Calculated properties

Within r²SCAN, Mn-for-Al substitution at the Σ5 (310)[001] symmetric tilt grain boundary in NiAl of CsCl type (substituting on the most compressed Al site, one solute atom per 0.78 nm²) (remark: not checked against measurements) is found to have an E_seg relative to a substitutional site in bulk NiAl (negative if bound) of 0.09 eV.